Q: What does HSE06 give for C7 Mg6 Na2 O21 (space group P-3c1, no. 165) (species: H2O)?
A: The energy given off on taking up H2O is 0.60 eV per molecule and the mass that the first step takes up as H2O is 0.00 %.